Simulation summary

[r2SCAN+SOC] ZrMo2C [Cmmm]: energy of formation = -0.2 eV/atom
[r2SCAN+SOC] LaYCu2 [P4/mmm]: energy of formation = -0.2 eV/atom
[HSE06] Cd2Hg2SSe3 [P3m1] (remark: doubtful: it includes the strain energy of another functional's geometry): energy of formation = -0.5 eV/atom
[PBEsol] MgRh2PdB [P4/mmm]: energy of formation = -0.4 eV/atom